Task: estimate the DFT-HSE06 result for Ga2AlAs2Bi (I-4m2) (on the lattice of Ga2AlAs2Sb).
Answer: theoretical electronic band gap 0.29 eV

Q: What does HSE06@PBE give for Zr2PbBaO6 (Pmm2) (-1% uniaxial strain along [010]) (remark: doubtful: the k-points may have missed a band edge, or a crossing of bands)?
A: The theoretical electronic band gap is 5.25 eV.